Simulation summary

| Compound | Symmetry | Functional | Largest local moment [μB] | Spontaneous magnetization [T] | Energy advantage of parallel spin alignment over the best alternative arrangement [meV per magnetic atom] |
|---|---|---|---|---|---|
| Cr3O8 | P-1 | r²SCAN+U | 1.62 | 0.00 | -6.4 |